{"compound": "ScGa3O6", "space_group": "R3", "system": "+0.75% uniaxial strain along [11-20]", "method": "MACE-MPA-0 (machine-learned potential)", "E_strain [meV/atom]": 0.397, "σ_uniaxial (tensile > 0) [GPa]": 1.622}